{"formula": "Pb₂SSe(100) surface", "sg": "No. 129", "case": "thickness t = 13.0 Å", "xc": "HSE03", "electron affinity [eV]": 3.39}
{"formula": "NiLa₂GeO₆", "sg": "No. 12", "xc": "hybrid DFT (HSE06)", "remark": "not the ground state", "computed widest gap near the Fermi level [eV]": 4.374, "computed gap between filled and empty levels [eV]": 4.374, "largest spin moment on one atom [μB]": 1.739}